{"formula": "CdMgS2", "sg": "Cm, #8", "xc": "PBEsol", "conduction-band effective mass [m_e]": 0.20}
{"formula": "InGeTe3", "sg": "P-31m", "case": "sheet, 2 layers", "xc": "r²SCAN", "remark": "doubtful", "conduction-band effective mass [m_e]": 0.34}